Computed values

[WC] Co2YGe2 (No. 139), -3% biaxial strain in the (001) plane: calculated energy gap = 0.00 eV
[HSE06] ordered GeS0.2Se0.4Te0.4 (No. 160), -1% biaxial strain in the (0001) plane: calculated energy gap = 0.27 eV